With r²SCAN, we obtain for a (010)-oriented La8 Nb7 O22 surface (No. 37) (terminated by a half layer of NbO2, with La2O2 beneath) a tensile surface stress averaged over directions of 0.7 N/m.
Calculations on a (110)-oriented Al6 Tc1 surface (No. 63) (Al-terminated, with 2 Al beneath) with r²SCAN yield a tensile surface stress averaged over directions of 1.4 N/m.
With r²SCAN, we obtain for the (101) surface of Sc4MgRh5 (P4/mmm) (ending in ScRh over ScRh and MgRh) a tensile surface stress averaged over directions of 0.6 N/m.
Calculations on a (100)-oriented As2 Ni4 Zr1 surface (No. 136) (As-terminated, with Ni beneath) with r²SCAN yield a tensile surface stress averaged over directions of 1.9 N/m.
With r²SCAN, we obtain for the (001) surface of Gd2Re3B6 (C2/c) (ending in half a plane of Re over Gd) a tensile surface stress averaged over directions of 1.6 N/m.
Calculations on a (001)-oriented Nb2 Ni1 P1 surface (No. 11) (Nb-terminated, with P beneath) with r²SCAN yield a tensile surface stress averaged over directions of -1.7 N/m.
Calculations on the (001) surface of Zr2Ni2GaBi (I-42d) (ending in half a plane of Ni over Zr) with r²SCAN yield a tensile surface stress averaged over directions of 1.5 N/m.
With r²SCAN+rVV10, we obtain for a (001)-oriented Ba3 Bi2 Se6 surface (No. 12) (terminated by a half layer of Se, with Bi beneath) a tensile surface stress averaged over directions of -0.9 N/m.
With r²SCAN, we obtain for a (010)-oriented C1 La3 S2 surface (No. 70) (La-terminated, with LaCS2 beneath) a tensile surface stress averaged over directions of 1.2 N/m.
With r²SCAN, we obtain for a (113)-oriented Al8 Mo3 surface (No. 12) (Mo-terminated, with MoAl8 beneath) a tensile surface stress averaged over directions of 2.1 N/m.
Calculations on a (010)-oriented Ga2 Mg5 surface (No. 72) (Mg-terminated, with Ga beneath) with r²SCAN yield a tensile surface stress averaged over directions of 0.2 N/m.
Calculations on a (0001)-oriented Bi1 O6 Sb1 Ti1 surface (No. 163) (terminated by a half layer of Bi, with 3 O beneath) with r²SCAN yield a tensile surface stress averaged over directions of -0.8 N/m.
With r²SCAN, we obtain for a (210)-oriented Pd1 Sb1 Zr1 surface (No. 62) (Sb-terminated, with Zr beneath) a tensile surface stress averaged over directions of 2.5 N/m.
With r²SCAN+rVV10, we obtain for a (011)-oriented C5H10N7NaO2 surface (No. 2) (terminated by H (out of NaC3H2N), with H (out of CH2), H (out of HN), CO (out of CNO), N, H, N (out of CNO), N (out of HN), CH (out of CH2), NaC3HN (out of NaC3H2N) and HN beneath) a tensile surface stress averaged over directions of 0.1 N/m.
Calculations on a (100)-oriented L21 Co2TiSn surface (terminated by a half layer of Co, with TiSn beneath) with r²SCAN yield a tensile surface stress averaged over directions of 1.7 N/m.
With r²SCAN, we obtain for a (10-12)-oriented Bi1 Mo1 O6 Sc1 surface (No. 163) (terminated by 2 O, with O beneath) a tensile surface stress averaged over directions of -1.0 N/m.
With r²SCAN, we obtain for a (100)-oriented Pd2 Rh1 Sc8 surface (No. 12) (Sc-terminated, with Pd, Sc and Sc beneath) a tensile surface stress averaged over directions of -0.2 N/m.
With r²SCAN, we obtain for the (001) surface of KBH4 (P42/nmc) (ending in 2 H over KB) a tensile surface stress averaged over directions of 0.2 N/m.
Calculations on a (112)-oriented Cr1 Fe2 Rh1 surface (No. 139) (Cr1 Fe2 Rh1-terminated, with Cr1 Fe2 Rh1 beneath) with r²SCAN yield a tensile surface stress averaged over directions of 1.5 N/m.
Calculations on the (010) surface of Tb6CoTe2 (Pmc21) (ending in Tb over Te) with r²SCAN+rVV10 yield a tensile surface stress averaged over directions of 0.0 N/m.
Calculations on the (010) surface of BaV2(P2O7)2 (P-1) (ending in half a plane of Ba over O) with r²SCAN+U yield a tensile surface stress averaged over directions of 0.1 N/m.
With r²SCAN, we obtain for a (115)-oriented ordered Sr0.05Ca0.95 surface (No. 123) (SrCa19-terminated, with SrCa19 beneath) a tensile surface stress averaged over directions of -0.1 N/m.
With r²SCAN+rVV10, we obtain for a (111)-oriented inverse perovskite La3InN surface (terminated by a half layer of N, with La3In beneath) a tensile surface stress averaged over directions of 0.6 N/m.
Calculations on a (010)-oriented Gd2 In1 Ni2 surface (No. 65) (terminated by a half layer of In, with Gd beneath) with r²SCAN yield a tensile surface stress averaged over directions of 0.6 N/m.